Calculated properties

PbZn3Se2Te2 (Amm2) / PET-MAD-S 1.6 (machine-learned potential) (remark: without LO-TO splitting) / ω_max(Γ) 213 cm^-1
Al₂GeS (No. 122), (110) biaxial strain, ε = -1% / PBEsol (remark: without LO-TO splitting) / ω_max(Γ) 392 cm^-1
Ti₃Mo₂Si₂C₇ (No. 160), (0001) biaxial strain, ε = -1.5% / PBEsol (remark: without LO-TO splitting) / ω_max(Γ) 804 cm^-1
MoNiGa (No. 189) / r2SCAN / mass per unit volume 9.322 g/cc / average distance from each atom to its closest neighbor 2.542 Å / a 7.133 Å / unit-cell parameter c 2.721 Å / mean Mo-site bond distance (CN = 11) 2.700 Å
YScGe₂O₇ (No. 5), (001) biaxial strain, ε = -2.4% / HSE06 / calculated band gap 6.15 eV
RbKBr₂F₂ (No. 63), +3% biaxial strain in (100), no Poisson relaxation / PBEsol / strain energy 7.815 meV atom⁻¹ / average in-plane stress (tensile positive) 1.514 GPa
CsKLi₄AsP (No. 25) / PBEsol / G_H 12.22 GPa / VRH Young's modulus 30.82 GPa / isotropic Poisson ratio (VRH) 0.261 / v_L (polycrystal) 3.765 km/s / transverse acoustic velocity v_T in polycrystalline form 2.141 km/s
CdZn₂Te₃ (No. 9), +1.5% biaxial strain in (001), no Poisson relaxation / r2SCAN / strain energy 4.674 meV atom⁻¹ / average in-plane stress (tensile positive) 1.569 GPa
CdTlGaSe₂Te₂ (No. 5) / PBEsol / reciprocal of the direction-averaged inverse hole effective mass 0.132 m_e / G_H 14.31 GPa / VRH Young's modulus 36.76 GPa / isotropic Poisson ratio (VRH) 0.285 / v_L (polycrystal) 2.772 km/s
Y₂NiIn (No. 123) / LDA / electronic density of states near the Fermi level (within about 0.2 eV) 0.681 states/eV per atom
Li₃Tl (No. 225), (111) biaxial strain, ε = +1% / PET-OMAD-S (machine-learned potential) (remark: without LO-TO splitting) / ω_max(Γ) 345 cm^-1
SrPtGa (No. 194) / MS2 / cell volume per atom 23.9 A^3/atom
AgCu₂AsS₄ (No. 121) / PBEsol / calculated band gap 0.00 eV
AgCu₂ (No. 71) / PBEsol / a 2.738 Å / unit cell dimension b 3.449 Å / unit-cell parameter c 8.371 Å / mass per unit volume 9.870 g/cc / average distance from each atom to its closest neighbor 2.559 Å
Ba₂MgS₃ (No. 71) / DD-r²SCANH / calculated minimum direct band gap 3.619 eV
In₄P₂NSb (No. 25) / LDA (remark: doubtful: it includes the strain energy of another functional's geometry) / heat of formation -0.06 eV per atom